Computed values

crystal; space group; theory; calculated band gap Eg [eV]
rhombohedral RbLi2BiBr6; R-3; DD-r2SCANH; 5.6